DFT results

| compound | space group | case | method | remark | result | experiment |
|---|---|---|---|---|---|---|
| NaAuO<sub>2</sub> (sodium aurate) | Cmcm, no. 63 | (100) slab, 9.0 Å film | DFT (r2SCAN) | - | CBM depth below vacuum 3.84 eV | - |
| YZr2Ga | Cmcm | (110) surface, 12.5 Å film | HSE12s | - | electronic DOS in a window of about ±0.2 eV centered on the Fermi energy 0.843 states/eV per atom | - |
| ZnIn<sub>2</sub>MnO<sub>6</sub> | R3, no. 146 | point defect Pb<sub>In</sub> (site 1 of 2), 1 in 8 | r²SCAN+rVV10 | - | total magnetization of the cell 11 Bohr magnetons; largest local spin magnetic moment μ<sub>spin</sub> 2.651 Bohr magnetons | - |
| La<sub>3</sub>Pt<sub>2</sub>Ge<sub>4</sub> | C2/m, no. 12 | - | DFT (PBEsol) | - | E<sub>f</sub> -1.02 eV/atom | - |
| YbAu<sub>2</sub>Si<sub>2</sub>(100) surface | I4/mmm, no. 139 | 4.3 Å film | DFT (r2SCAN) | - | avg. NN distance r<sub>NN</sub> 2.573 Å; film thickness t from the outermost nuclear positions 2.252 Å; closest atom–atom distance 2.427 Å | - |
| W<sub>2</sub>Rh<sub>3</sub>Zn(110) surface | P4/mmm, no. 123 | 7.8 Å film | DFT (PBEsol) | - | electronic DOS in a window of about ±0.2 eV centered on the Fermi energy 0.884 states/eV per atom | - |
| Pb5SSe3Te | Cm | - | mBEEF | doubtful | m<sub>h</sub>* (harmonic average over directions) 0.138 m_e | - |
| A15 Ti<sub>3</sub>Pt | - | point defect Mo<sub>Pt</sub>, 1 in 8 | BEEF-vdW | doubtful: it includes the strain energy of another functional's geometry | ΔE<sub>sub</sub> 2.65 eV | - |
| NbVGe2Sb2 | P4mm, no. 99 | Ti substitutional on Nb, site fraction 1/4 | hybrid DFT (HSE06) | - | electronic DOS in a window of about ±0.4 eV centered on the Fermi energy 0.237 states/eV per atom | - |
| AgCu2PS4 | I-42m | Mn substituting for Cu, 1 in 8 | hybrid DFT (HSE06) | doubtful: it includes the strain energy of another functional's geometry | ΔE<sub>sub</sub> 0.36 eV | - |
| ZrCr<sub>6</sub>Ge<sub>6</sub> | P6/mmm, no. 191 | - | PET-OMat-S (machine-learned potential) | - | cell volume per atom 14.1 Å3/atom | - |
| MgLa2VO6 | R-3 | neutral Mg-on-La antisite, 30-atom cell | HISS | doubtful | theoretical widest band gap in the vicinity of the Fermi level 3.073 eV | - |
| RhCu<sub>2</sub>Al<sub>3</sub> | P4/mmm, no. 123 | point defect Pb<sub>Al</sub> (next to 6 Al, 4 Cu and 4 Rh), 1 in 12 | vdW-DF-cx | doubtful: it includes the strain energy of another functional's geometry | ΔE<sub>sub</sub> 2.87 eV | - |
| MgZr2 | C2/m | (10-11) surface, 5.5 Å film | hybrid DFT (HSE06) | - | theoretical VBM–CBM gap 0.00 eV | - |
| WRh<sub>3</sub> | P6<sub>3</sub>/mmc, no. 194 | - | HISS | - | electronic DOS in a window of about ±0.4 eV centered on the Fermi energy 0.488 states/eV per atom | - |
| Si | C2/m | (110) surface, 10.8 Å film, hydrogen-capped | mTASK | - | valence band maximum below the vacuum level 5.58 eV | - |
| Sr<sub>2</sub>SnO<sub>2</sub>S<sub>2</sub> | C2/m, no. 12 | point defect Se<sub>S</sub>, 1 in 8 | DFT (r2SCAN) | - | a 12.14 Å; b 3.846 Å; c 7.061 Å; ⟨d<sub>NN</sub>⟩ (dopant site, 2-fold coordination) 2.765 Å; volume change per atom 1.040 % | - |
| Y<sub>5</sub>Bi<sub>4</sub>Te(110) surface | I4/m, no. 87 | 13.9 Å film | hybrid DFT (HSE06) | doubtful: it includes the strain energy of another functional's geometry | specific surface energy 0.83 J m⁻² | - |
| Sr2Sn2Bi | - | (110) film, about 9 Å thick (on the ordered crystal's own axes), with Cd for the outermost Sn | TM | doubtful | electronic DOS in a window of about ±0.2 eV centered on the Fermi energy 0.606 states/eV per atom | - |
| ordered PbS<sub>0.625</sub>Se<sub>0.375</sub> | P-1, no. 2 | neutral point defect Se<sub>i</sub>, 32-atom cell, from the pure elements | DFT (r2SCAN) | - | formation energy 1.76 eV | - |
| Y8CSe3S4 | R-3m | neutral C-on-S antisite (site 2 of 2), 32-atom cell, from the pure elements | hybrid DFT (HSE06) | doubtful: it includes the strain energy of another functional's geometry | formation energy 2.60 eV | - |
| La<sub>6</sub>CSb<sub>2</sub>(111) surface | Fm-3m, no. 225 | 11.5 Å film | DFT (PBEsol) | - | electronic DOS in a window of about ±0.2 eV centered on the Fermi energy 1.240 states/eV per atom | - |
| α-cristobalite silicon(IV) oxide(001) surface | P4<sub>1</sub>2<sub>1</sub>2, no. 92 | 7.0 Å film | hybrid DFT (HSE06) | - | valence band maximum below the vacuum level 9.29 eV | SiO2 (amorphous): ionisation energy = 9.4 eV |
| Au<sub>5</sub>Ag<sub>4</sub>In<sub>6</sub> | Cm, no. 8 | point defect Pb<sub>Ag</sub> (site 3 of 4), 1 in 12 | DFT (r2SCAN) | - | ΔE<sub>sub</sub> -0.35 eV | - |
| AgAlSnSe<sub>4</sub> | Imma, no. 74 | - | hybrid DFT (HSE06) | - | R(589 nm) 26.06 %; real refractive index (589 nm) 3.002; extinction coefficient at 589 nm 0.473; real refractive index (193 nm) 2.100; extinction coefficient at 193 nm 2.304 | - |
| tetragonal Ba<sub>2</sub>CaReO<sub>6</sub>(100) surface | - | 8.8 Å film | DFT (PBEsol) | - | specific surface energy 0.99 J m⁻² | - |
| Ba<sub>2</sub>H<sub>3</sub>I(11-20) surface | P-3m1, no. 164 | 8.9 Å film | DFT (PBEsol) | - | CBM depth below vacuum 1.29 eV | - |
| NaCl-type thulium monosulphide(001) surface | - | 5.5 Å film | SevenNet-l3i5 (machine-learned potential) | - | specific surface energy 0.56 J m⁻² | - |
| SrTe2 | I4/mcm | (100) surface, 13.8 Å film | hybrid DFT (HSE06) | - | theoretical smallest direct gap 1.825 eV | - |
| Na2Li4W3O12 | P-1 | - | hybrid DFT (HSE06) | doubtful: it includes the strain energy of another functional's geometry | Li<sub>2</sub>WO<sub>4</sub>–Na<sub>2</sub>WO<sub>4</sub> mixing energy (R-3 endmembers as reference) 11.80 meV/atom | - |
| MoCuAl<sub>4</sub> | I4/mmm, no. 139 | point defect In<sub>Al</sub>, 1 in 16 | DFT (r2SCAN) | - | electronic DOS in a window of about ±0.4 eV centered on the Fermi energy 0.166 states/eV per atom | - |
| Au5Zn4Ge | P4/mmm | (101) surface, 12.5 Å film | DFT (r2SCAN) | - | specific surface energy 0.88 J m⁻² | - |